| formula | space group | case | method | remark | result |
|---|---|---|---|---|---|
| RuNi6Zn | P4/mmm | neutral H interstitial, 32-atom cell, from the pure elements | PET-OMat-S (machine-learned potential) | - | formation energy E$_f$ -0.06 eV |
| HfZrS4 | C2/c | neutral S interstitial, 36-atom cell | rVV10 | - | calculated widest DOS gap near the Fermi level E$_F$ 0.986 eV; calculated ε(lowest unoccupied) − ε(highest occupied) 0.986 eV |
| tetragonal V$_3$Mo$_2$Rh | P4/mmm | - | DFT-r2SCAN | - | enthalpy of formation -0.22 eV atom⁻¹ |
| orthorhombic W$_2$Pt$_3$Pd | Pmm2 | (110) facet, 4.5-Å-thick slab | DFT-r2SCAN | - | specific surface energy 2.05 J m⁻² |
| monoclinic Y$_3$Sc$_2$GaN$_6$ | Cm | phosphorus replacing nitrogen (PN) (next to 2 Ga, 3 Sc and 1 Y), 1 in every 18 substituted | DFT (LDA) | doubtful: it includes the strain energy of another functional's geometry | substitutional energy 1.13 eV |
| orthorhombic MgAg$_{14}$Al | Amm2 | neutral interstitial hydrogen (H$_\text{i}$), 32-atom supercell, referenced to the pure elements | AM05 | doubtful: it includes the strain energy of another functional's geometry | formation energy E$_f$ 0.40 eV |
| monoclinic MnSnS$_4$ | P2/m | free-standing 2D crystal, 3 monolayers | DFT (LDA) | - | net spin moment 0.47 Bohr magnetons per atom |
| IrRh2Pt | R-3m | - | HSE12s | - | average DOS within approximately ±0.2 eV of the Fermi level 0.796 states/eV per atom; average electron speed at the Fermi level 6.477 10⁵ m/s |
| orthorhombic SnGe$_5$ | Cmc2$_1$ | (100) facet, hydrogen-terminated film, 12.3 Å thick | vdW-DF-C09 | - | E$_{vac}$ − E$_{CBM}$ 3.43 eV |
| tetragonal CoPdP | P4/nmm | nickel replacing cobalt (NiCo), 1 in every 8 substituted | r2SCAN+rVV10 | - | substitutional energy 0.22 eV |
| tetragonal Ru$_2$Co$_2$PtAl$_5$ | P4mm | neutral cobalt-site vacancy (VCo) (14-fold site), 40-atom supercell, referenced to the pure elements | DFT-PBEsol | - | formation energy E$_f$ 1.32 eV |
| orthorhombic Mg$_2$Cu | Fddd | (010) facet, 4.5-Å-thick slab | DFT-PBEsol | - | average DOS within approximately ±0.2 eV of the Fermi level 0.496 states/eV per atom |
| orthorhombic RuCo$_2$Ni$_3$Al$_6$ | Pmm2 | - | vdW-DF2 | - | average DOS within approximately ±0.4 eV of the Fermi level 0.417 states/eV per atom; spin polarisation near the Fermi level 3.10 %; maximum local spin moment 0.509 μB |
| Co4CuGa5 | P4/mmm | (110) surface, 8.0 Å film | r2SCAN+rVV10 | doubtful: it includes the strain energy of another functional's geometry | specific surface energy 1.67 J m⁻² |
| tetragonal NbCoAl$_5$ | P4/mmm | neutral cobalt-on-aluminum antisite (CoAl) (11-fold site), supercell of 28 atoms | DFT-PBEsol | - | average DOS within approximately ±0.4 eV of the Fermi level 0.448 states/eV per atom |
| CaMg8 | I4/mmm | Li substituting for Mg (next to 1 Ca and 11 Mg), 1 in 24 | DFT-PBEsol | - | substitutional energy -0.02 eV |
| rhombohedral MnFeBr$_4$ | R$\bar{3}$m | - | DFT-HSE06 | - | maximum local spin moment 4.557 μB |
| monoclinic Y$_3$Pt$_2$Ga$_4$ | C2/m | (001) facet, 15.4-Å-thick slab | DFT-r2SCAN | - | work function Φ 3.97 eV |
| Hf2Mo3Cr | R-3m | Cu substituting for Cr, 1 in 4 | DFT-r2SCAN | - | average DOS within approximately ±0.4 eV of the Fermi level 0.702 states/eV per atom |
| tetragonal Ti$_2$NiZn$_5$ | I4/mmm | neutral titanium-on-zinc antisite (TiZn) (next to 4 Ni and 8 Zn), supercell of 32 atoms | DFT-HSE06 | - | average DOS within approximately ±0.4 eV of the Fermi level 0.471 states/eV per atom |
| hexagonal Sc$_2$TeSe | P6$_3$/mmc | - | OFR2 | - | average DOS within approximately ±0.4 eV of the Fermi level 0.484 states/eV per atom |
| wolframite indium tantalate | - | zinc replacing indium (ZnIn), 1 in every 4 substituted | DFT-HSE06 | - | substitutional energy 3.49 eV |
| tetragonal YScSe$_2$ | P4/mmm | neutral yttrium self-interstitial (Y$_\text{i}$), supercell of 32 atoms | DFT-r2SCAN | doubtful: a label or description may not fit the structure that was computed | average DOS within approximately ±0.4 eV of the Fermi level 0.496 states/eV per atom |
| trigonal Ba$_3$Fe$_2$PbO$_9$ | P$\bar{3}$m1 | - | DFT-PBEsol | - | average DOS within approximately ±0.4 eV of the Fermi level 0.279 states/eV per atom; spin polarisation near the Fermi level -26.27 %; maximum local spin moment 2.902 μB |
| SrRh2O6 | P-31m | - | r2SCAN+D3(BJ)-ATM | doubtful: it includes the strain energy of another functional's geometry | enthalpy of formation -1.33 eV atom⁻¹ |
| orthorhombic V$_6$AlFeN$_2$ | Amm2 | - | PBEsol+DMFT | - | maximum PM-phase persistent d-shell moment 0.382 μB; maximum equal-time d-shell moment 1.885 μB; quasiparticle mass renormalization 1.380 |
| monoclinic VNi$_5$ | C2/m | (110) facet, 12.5-Å-thick slab | N12 | - | average DOS within approximately ±0.2 eV of the Fermi level 1.031 states/eV per atom |
| HgGa$_2$Se$_2$ | - | (010) thin film, ~9 Å slab cut parallel to {11-20} of the hexagonal parent structure, with S occupying the outermost Se sites | DFT (LDA) | - | E$_{vac}$ − E$_{CBM}$ 4.35 eV |
| Co3Pt3Ni | R3m | (11-20) surface, 4.0 Å film | DFT-PBEsol | - | specific surface energy 2.43 J m⁻² |
| monoclinic Ca$_2$MnSnSe$_4$ | P2/m | neutral manganese-site vacancy (VMn), 32-atom supercell, referenced to the pure elements | DFT-HSE06 | doubtful: it includes the strain energy of another functional's geometry | formation energy E$_f$ 2.73 eV |
| LaRhGa3 | I4mm | - | DFT-r2SCAN | - | volume 19.8 A^3/atom |
| cubic Ni$_3$Ga$_7$ | Im$\bar{3}$m | neutral nickel-site vacancy (VNi), supercell of 40 atoms | SOGGA | - | average DOS within approximately ±0.4 eV of the Fermi level 0.250 states/eV per atom |